First-principles data

[PET-MAD-S 1.6 (machine-learned potential)] CuAu-type InGaAs2, +0.75% equibiaxial strain in (001): volume = 25.8 Å³/atom